Calculated properties

formula, symmetry, system, functional, result
NiNbGe2, #129, spins ferromagnetic, AM05, DOS near EF (about ±0.4 eV) 0.607 states/eV per atom; spin polarisation near the Fermi level -5.17 %; maximum site-projected spin moment 0.196 μB
Mn3GeSn2, P6/mmm, spins alternating (0001) planes, optB88-vdW, DOS near EF (about ±0.4 eV) 0.838 states/eV per atom; maximum site-projected spin moment 2.413 μB